HSE06 predicts that FrAg2CuTe2 in C2/m has a volume of 40.8 A^3/atom.

EAM (force field) predicts that TiCoNi in I4mm, No. 107 (at 7.5 GPa) has a volume of 12.4 A^3/atom.